We ran DFT-HSE06 on NbZrTi2As2 (Cmcm) and found that its calculated Eg is 0.00 eV.
When Ge substituting for Al (7-fold site) in Mg3Ag2Al7 (R-3m) (1 in 28) is calculated with DFT-PBEsol, the substitution energy is 0.05 eV.
When the (010) face of ordered BaSe0.5Te0.5 (No. 59) (6.8 Å slab) is calculated with DFT-HSE06, the surface energy is 0.26 J/m^2.
We ran DFT-HSE06 on the (11-20) face of Eu2PBr (No. 166) (6.3 Å slab) (remark: doubtful) and found that its E_vac − E_CBM is 2.51 eV.
When ordered Y2CoIn1.5Ga0.5 (No. 8) is calculated with PET-OMat-S (machine-learned potential), the volume per atom is 22.9 Å³ per atom.
When the neutral carbon vacancy (site 2 of 2) in Zr4C3O (No. 65) (pure-element reservoirs, 32-atom supercell) is calculated with DFT-PBEsol, the E_f is 1.25 eV.
We ran DFT-r2SCAN on neutral germanium on the bromine site (5-fold site) in Ba4GeBr4 (No. 12) (27 atoms/cell) and found that its mean outward relaxation of the nearest neighbours around the defect is -0.094 Å and its max. displacement of host atoms is 0.162 Å.
When Y2Au2Zn3 (No. 12) is calculated with HSE12, the volume per atom is 19.9 Å³ per atom.
Experiment gives SiO2 (phase not stated) a band gap of 9.0 eV (300 K). We ran DFT-HSE06 on moganite (silicon(IV) oxide) and found that its calculated largest Eg near the Fermi energy is 7.628 eV and its calculated E_LUMO − E_HOMO is 7.628 eV.
We ran DFT-PBEsol on the (100) surface of Hf2Rh2In (P4/mbm) (11.3 Å film) and found that its surface energy is 1.91 J/m^2.
We ran mTASK on ScNiZn3 (No. 221) and found that its density of states N(E) averaged over approximately EF ± 0.4 eV is 0.471 states/eV per atom.
When the neutral tin vacancy in Pt4Sn (No. 15) (30 atoms/cell) is calculated with r2SCAN+SOC, the density of states N(E) averaged over approximately EF ± 0.4 eV is 0.642 states/eV per atom.
Experiment gives undoped MgTe (β, wurtzite, P63mc) a band gap of 3.49 eV (direct). When Na substituting for Mg in wurtzite MgTe (P63mc) (1 in 18) is calculated with PBEsol+D3(BJ) (remark: doubtful: the moment doesn't fit the electron count, so bands are partly filled on this k-mesh), the calculated largest Eg near the Fermi energy is 2.119 eV and the calculated E_LUMO − E_HOMO is 0.000 eV.
When the (100) surface of MgPt2Ni (I4/mmm) (7.8 Å film) is calculated with DFT-HSE06 (remark: doubtful: it includes the strain energy of another functional's geometry), the surface energy is 1.72 J/m^2.
When the (100) face of YZn2Ga2 (No. 139) (10.1 Å slab) is calculated with DFT-r2SCAN, the calculated Eg is 0.00 eV.
When the (110) face of TiTa2C2 (No. 15) (17.7 Å slab) is calculated with vdW-DF2, the work function φ is 4.22 eV.
We ran r2SCAN+rVV10 on the neutral hydrogen interstitial in Ti2RuRh (No. 225) (32 atoms/cell) and found that its density of states N(E) averaged over approximately EF ± 0.4 eV is 0.810 states/eV per atom.
We ran DFT-PBEsol on Ti8Nb2CrSb5 (No. 5) and found that its density of states N(E) averaged over approximately EF ± 0.4 eV is 0.886 states/eV per atom.
We ran DFT-PBEsol on P substituting for S (next to 4 Cd) in MgCd4S2Se3 (Cm) (1 in 6) and found that its substitution energy is 2.24 eV.
When the (101) face of La2Hf2O5Se2 (No. 139) (8.0 Å slab) is calculated with HISS+SOC, the E_vac − E_CBM is 1.59 eV.
We ran DFT-r2SCAN on a bismuth-for-hafnium substitution in ScHfN2 (No. 123) (1 of 8 replaced) and found that its a is 3.220 Å, its cell parameter along the c axis is 4.537 Å, its ⟨d⟩ from the doped site to its 6 NNs is 2.388 Å and its change in cell volume per atom is 2.990 %.
We ran r2SCAN+SOC on a lead-for-palladium substitution in antiperovskite copper palladium nitride (1 of 8 replaced) and found that its substitution energy is 2.27 eV.
We ran DFT-PBEsol on neutral nickel on the silicon site in HfNi4Si2 (No. 136) (28 atoms/cell) and found that its density of states N(E) averaged over approximately EF ± 0.4 eV is 0.759 states/eV per atom.
When undoped ZnTiO3 (R-3) is measured, the band gap is 3.1 eV. We ran DFT-HSE06 on an arsenic-for-oxygen substitution in LN-type zinc metatitanate (1 of 24 replaced) and found that its calculated largest Eg near the Fermi energy is 1.545 eV, its calculated E_LUMO − E_HOMO is 1.545 eV, its net spin magnetization integrated over the cell is 1 μ_B and its largest local magnetic moment (spin contribution) is 0.351 μ_B.